| Formula | Space group | System | Functional | Remark | Formation energy [eV] |
|---|---|---|---|---|---|
| InAuNi2Sb | #156 | neutral nickel self-interstitial (Ni_i), 45-atom cell, μ_i = μ_i(pure element) | PET-OMat-S (machine-learned potential) | - | 0.12 |
| Y8CSe3S4 | #166 | neutral antisite carbon on the sulfur sublattice (C_S) (site 2 of 2), 32-atom cell, μ_i = μ_i(pure element) | MS0 | doubtful: it includes the strain energy of another functional's geometry | 2.46 |
| Ag6Pt5 | #8 | neutral vacancy on the silver sublattice (V_Ag) (site 1 of 6), Ag-rich limit, 33-atom supercell | r2SCAN | - | 0.81 |
| ZnPt2LaSi | #129 | neutral vacancy on the lanthanum sublattice (V_La), 30-atom cell, μ_i = μ_i(pure element) | r2SCAN | - | 4.07 |
| Al12NiRu | #38 | neutral hydrogen interstitial (H_i), 28-atom cell, μ_i = μ_i(pure element) | r2SCAN | - | 0.79 |
| MnCrV2 | #225 | neutral nitrogen interstitial (N_i), 32-atom cell, μ_i = μ_i(pure element) | LDA | doubtful: it includes the strain energy of another functional's geometry | -1.80 |
| Sn2Zn3MgO8 | #44 | neutral vacancy on the zinc sublattice (V_Zn) (6-fold site), 28-atom cell, μ_i = μ_i(pure element) | PBEsol | - | 5.37 |
| Ag5Cu4 | P-3m1 | neutral N interstitial, 36-atom cell, Cu-rich | LDA | doubtful: it includes the strain energy of another functional's geometry | 0.23 |
| W3B2 | #127 | neutral vacancy on the tungsten sublattice (V_W) (4-fold site), W-rich limit, 30-atom supercell | PET-OMAD-S (machine-learned potential) | - | 1.39 |
| TiZr2C3 | #139 | neutral vacancy on the titanium sublattice (V_Ti), 30-atom cell, μ_i = μ_i(pure element) | MACE-MPA-0 (machine-learned potential) | - | 7.06 |
| ZnCdMg2O4 | #123 | neutral vacancy on the magnesium sublattice (V_Mg) (site 2 of 2), 32-atom cell, μ_i = μ_i(pure element) | PBEsol+D3(BJ) | doubtful: it includes the strain energy of another functional's geometry | 7.34 |
| Al3B5N5P3 | #8 | neutral vacancy on the boron sublattice (V_B) (site 1 of 5), 32-atom cell, μ_i = μ_i(pure element) | r2SCAN+D3(BJ)-ATM | doubtful: the cell, or its vacuum, may be too small for this result | 3.97 |
| Mo2WSe2Te4 | #187 | neutral hydrogen interstitial (H_i), 36-atom cell, μ_i = μ_i(pure element) | rVV10 | - | 0.58 |
| HfSc2B6 | #191 | neutral boron self-interstitial (B_i), 27-atom cell, μ_i = μ_i(pure element) | r2SCAN | - | 4.22 |
| Ni2ScSi | #194 | neutral vacancy on the nickel sublattice (V_Ni), 32-atom cell, μ_i = μ_i(pure element) | PBEsol | - | 1.59 |
| AgWSr2O6 | #12 | neutral hydrogen interstitial (H_i), 30-atom cell, μ_i = μ_i(pure element) | r2SCAN | - | -1.14 |
| TiSn2PtS8 | P2/m | neutral Pt interstitial, 24-atom cell, from the pure elements | PET-MAD-S 1.6 (machine-learned potential) | doubtful: it includes the strain energy of another functional's geometry | 0.96 |
| Mo2W3Nb2 | #166 | neutral antisite tungsten on the molybdenum sublattice (W_Mo), 28-atom cell, μ_i = μ_i(pure element) | SevenNet-0 (machine-learned potential) | - | 0.01 |
| Sc7As2Te2 | #44 | neutral vacancy on the scandium sublattice (V_Sc) (5-fold site), 33-atom cell, μ_i = μ_i(pure element) | r2SCAN+SOC | doubtful: it includes the strain energy of another functional's geometry | 1.41 |
| ordered HfSe1.5Te0.5 | #156 | neutral vacancy on the selenium sublattice (V_Se) (site 4 of 6), 36-atom cell, μ_i = μ_i(pure element) | r2SCAN | doubtful: it includes the strain energy of another functional's geometry | 4.08 |
| IrNi5 | C2/m | neutral Ir-on-Ni antisite (site 1 of 3), 36-atom cell, Ir-rich | PBEsol | - | 0.14 |
| BiNa2SbTe4 | #10 | neutral antisite antimony on the bismuth sublattice (Sb_Bi), 32-atom cell, μ_i = μ_i(pure element) | HSE06 | doubtful: it includes the strain energy of another functional's geometry | 0.43 |
| Ag8MgSr3 | #8 | neutral strontium self-interstitial (Sr_i), 36-atom cell, μ_i = μ_i(pure element) | r2SCAN | doubtful: a label or description may not fit the structure that was computed | 1.11 |
| NiIr4Ca2P3 | #115 | neutral oxygen interstitial (O_i), 30-atom cell, μ_i = μ_i(pure element) | PBEsol | - | -0.84 |
| MoTiZr3C5 | #8 | neutral vacancy on the carbon sublattice (V_C) (site 2 of 5), 30-atom cell, μ_i = μ_i(pure element) | MACE-MPA-0 (machine-learned potential) | - | 0.48 |
| Mo4TaSi3 | #15 | neutral vacancy on the silicon sublattice (V_Si) (next to 8 Mo and 2 Ta), 32-atom cell, μ_i = μ_i(pure element) | optB88-vdW | doubtful: it includes the strain energy of another functional's geometry | 2.53 |
| Pt4HfSe9Te | #156 | neutral antisite tellurium on the selenium sublattice (Te_Se) (site 4 of 9), 45-atom cell, μ_i = μ_i(pure element) | HSE06+D3(BJ) | doubtful: it includes the strain energy of another functional's geometry | -0.03 |
| Ni4YSb2 | #136 | neutral vacancy on the antimony sublattice (V_Sb), 28-atom cell, μ_i = μ_i(pure element) | PBEsol | - | 2.28 |
| GaSb | P42/mnm | neutral Sb vacancy, 32-atom cell, Ga-rich | PBEsol | doubtful | 2.29 |
| BiAuPdPt | #216 | neutral vacancy on the gold sublattice (V_Au), 32-atom cell, μ_i = μ_i(pure element) | r2SCAN | doubtful: it includes the strain energy of another functional's geometry | 0.35 |
| alpha-CaB2H8 | #70 | neutral vacancy on the boron sublattice (V_B), 44-atom cell, μ_i = μ_i(pure element) | HSE06 | doubtful: it includes the strain energy of another functional's geometry | 3.20 |
| ScMnFe2C | P4/mmm | neutral Sc-on-Mn antisite, 40-atom cell, from the pure elements | SevenNet-l3i5 (machine-learned potential) | - | 0.37 |